Computed values

PET-OMAD-S (machine-learned potential) run on InAlSb2 in P3m1, trigonal finished: cell volume per atom = 32 Å^3/atom
MACE-MPA-0 (machine-learned potential) run on LaBiAl2O6 in I-42m, tetragonal (remark: without LO-TO splitting) finished: highest-frequency Γ mode without LO–TO splitting = 711 cm-1
r²SCAN run on Hf8C3N3 in C2/m, -2% biaxial strain in the (001) plane finished: largest Hf–ligand distance in the first coordination shell = 2.352 Å, out-of-plane strain ε_⊥ for the (001) orientation = 1.729 %
RPBE run on MnCo2Pt3Ni2 in P4mm, tetragonal finished: net spin moment = 1.2 μB per atom
PW91 run on TiMoCN in R3m, rhombohedral (remark: doubtful: it includes the strain energy of another functional's geometry) finished: E_form = -0.8 eV/atom
PET-MAD-S 1.6 (machine-learned potential) run on ZrTiSi4 in Amm2, orthorhombic finished: cell volume per atom = 15 Å^3/atom
SevenNet-0 (machine-learned potential) run on LaKO2 in P63/mmc, hexagonal finished: bulk modulus K = 87 GPa
GGA-PBEsol run on wurtzite AlP in P63mc, hexagonal finished: cell volume per atom = 20 Å^3/atom
PET-OMat-S (machine-learned potential) run on ZrTi5N6 in C2/m, monoclinic, -1.2% [100] uniaxial strain finished: cell volume per atom = 10 Å^3/atom
GGA-PBEsol run on GaAl3 in Cmmm, orthorhombic (remark: without LO-TO splitting) finished: highest-frequency Γ mode without LO–TO splitting = 334 cm-1
rigid-ion Morse (force field) run on CaZnO2 in R3m (remark: without LO-TO splitting) finished: highest-frequency Γ mode without LO–TO splitting = 633 cm-1
CHGNet 0.3.0 (machine-learned potential) run on RuNiGe2 in Pmn21, orthorhombic, under an applied pressure of 15 GPa (remark: doubtful: it relaxed to a cell whose proportions differ from the given one's by over 8%) finished: cell volume per atom = 13 Å^3/atom